Simulation summary

LDA gives Sn4PbSeTe4 [I4/mmm] ((001) biaxial strain, ε = +2%) an elastic strain energy of 9.967 meV per atom and a mean in-plane stress σ∥ (positive = tensile) of 2.534 GPa.
SevenNet-0 (machine-learned potential) gives ordered Hf0.75Ti0.25N [Pm-3m] ((111) biaxial strain, ε = +2%) an elastic strain energy of 8.167 meV per atom and a mean in-plane stress σ∥ (positive = tensile) of 5.861 GPa.